First-principles data

* Ag2CaGeS4 (#23): GW (G0W0@HSE06) optical transition energy (median) 6.754 eV
* AgBaSbSe3 (#11): HLE17 (remark: doubtful) directionally averaged hole effective mass (harmonic mean) 1.179 m_0
* LaRhSi3 (I4mm), neutral Rh vacancy, 25-atom cell, from the pure elements: SevenNet-l3i5 (machine-learned potential) formation energy 2.86 eV
* WSi3C4 (Cm): GGA-PBEsol cell volume per atom 11.1 Å³/atom
* PbCd3SeTe3 (Pmm2), neutral Te-on-Se antisite, 32-atom cell, from the pure elements: PET-MAD-S 1.6 (machine-learned potential) formation energy 0.39 eV
* Sr3CaZn2 (P4/mmm), (110) surface, 8.2 Å film: vdW-DF3-opt1 (remark: doubtful) electronic density of states near the Fermi level (within about 0.2 eV) 1.107 states/eV per atom
* ordered Zr4PtIn1.5Ga1.5 (#139): r2SCAN meta-GGA (remark: doubtful: the cells may differ in a second way, such as a distortion that only some of them made, so their differences needn't come from the stated change) electronic density of states near the Fermi level (within about 0.4 eV) 0.632 states/eV per atom, mixing enthalpy with respect to P4/mmm Zr4PtIn3 and P4/mmm Zr4PtGa3 25.22 meV per atom
* LaGd2Al3F18 (Immm): SevenNet-0 (machine-learned potential) ω_max(Γ) of the simulation cell 655.4 cm^-1, mixing enthalpy with respect to Fm-3m LaAlF6 and Fm-3m GdAlF6 2.119 meV per atom
* WRh2Cu (I4/mmm), (100) surface, 9.6 Å film: r2SCAN meta-GGA specific surface energy 2.84 J/m^2
* Ba3SeTe2 (#164): rev-vdW-DF2 electron band mass 0.32 m_0
* RhLi2K2O4 (#12), sodium-on-lithium substitution (Na_{Li}), 25% Na substitution: HSE06 hybrid DFT (remark: doubtful) calculated widest gap in the density of states around E_F 1.647 eV
* Bi3TeS3 (Cm): DFT-LDA (remark: doubtful: it includes the strain energy of another functional's geometry) mixing enthalpy with respect to R-3m Bi3Te4 and R-3m Bi3S4 -13.45 meV per atom